Computed values

[r2SCAN+rVV10 with HSE06 band edges] magnesium mercury sulfide MgHg₂S₃ (space group Imm2), V(Mg) center: transition level above valence band (+4/+2) = 0.44 eV, transition level below conduction band (+4/+2) = 1.10 eV, transition level above valence band (+2/0) = 0.79 eV, transition level below conduction band (+2/0) = 0.75 eV, transition level above valence band (0/-2) = 0.81 eV, transition level below conduction band (0/-2) = 0.73 eV
[r2SCAN with HSE06 band edges] BaMoO4 (space group P21/m), O vacancy, site 2e at 0.8 0.25 0.79 (remark: further charges may be stable): transition level above valence band (+2/+1) = 2.88 eV, transition level below conduction band (+2/+1) = 2.72 eV
[r²SCAN] bixbyite In2O3 (space group Ia-3), C on O's site next to C on O's site (remark: a level of C_O–C_O may be missing): transition level above valence band (+4/+2) = 0.58 eV
[DD-RSH-CAM] Ge₇Si₂₅ (space group P1), Al(Ge) center, site 1a at 1.0 0.99 0.25: transition level above valence band (0/-1) = 0.03 eV, transition level below conduction band (0/-1) = 0.97 eV
[HSE] Ag₂In₂SeS₃ (space group C2), In(Ag) center (remark: further charges may be stable): transition level above valence band (+2/+1) = 1.27 eV, transition level below conduction band (+2/+1) = 0.07 eV, transition level above valence band (+1/0) = 1.33 eV, transition level below conduction band (+1/0) = 0.02 eV
[r2SCAN with HSE06 band edges] La2SiO4Se (space group Pbcm), P on Si's site: transition level above valence band (+1/-1) = 2.41 eV, transition level below conduction band (+1/-1) = 1.34 eV
[DD-RSH-CAM] ScTiSbO6 (space group P-31c), Mg on Sc's site: transition level above valence band (0/-1) = 1.71 eV, transition level below conduction band (0/-1) = 4.07 eV
[DD-RSH-CAM] monoclinic rubidium tantalate, C(O) center, site 4i at 0.12 0 0.45: transition level above valence band (+4/+3) = 3.19 eV, transition level below conduction band (+4/+3) = 3.81 eV, transition level above valence band (+3/+2) = 4.28 eV, transition level below conduction band (+3/+2) = 2.71 eV, transition level above valence band (+2/+1) = 4.29 eV, transition level below conduction band (+2/+1) = 2.70 eV